Simulation summary

## polar Pca2₁ phase of HfO₂ with 3.12 cat.% Mg and compensating vacancies on 1.56% of O sites, (111) film with ε_xx = ε_yy = +2% in the film plane, one quasirandom Hf₃₁MgO₆₃ supercell, monodomain, index 1 for the long axis, index 3 for the polarization direction relative to fluorite
r2SCAN+rVV10 results
frozen-ion piezoelectric stress coefficient e33: 0.57 C/m2
ion-relaxation contribution to e33: -1.81 C/m2
frozen-ion elastic constant C33: 431 GPa

## gaseous ReO3(OH)⁺, doublet, cation of: hydroxotrioxorhenium
ωB97X-D3(BJ) results
ZPE: 0.597 eV
min. harmonic vib. freq.: 177 cm⁻¹
maximum harmonic vibrational wavenumber: 3759 cm⁻¹

## a-SiO₂ with a surface OH coverage of 4.1 per nm², tris(dimethylamino)(methyl)silane adsorbed, 1.45 nm² supercell, gas pressure 10 Pa
transition-state theory on r2SCAN+rVV10 results
remark: not checked against measurements; one patch of a glass that a learned potential made; the slab has a lower form
base-10 logarithm of the equilibrium fractional coverage of the intact adsorbate at 250 °C, without reactions: -4.8

## rhombohedral InGaZnO₄ (R3m) with Al substituting for 11.1% of the Ga (1.4×10²¹ dopants per cm³), Ga and Zn ordered into separate layers, periodic impurities in the neutral charge state, lattice vectors from r2SCAN before doping, SOC off
LAK on r2SCAN geometries results
remark: the same calculation in HSE06 missed its lab check
theoretical doping-induced change in the separation of the host-like conduction and valence band edges: 0.050 eV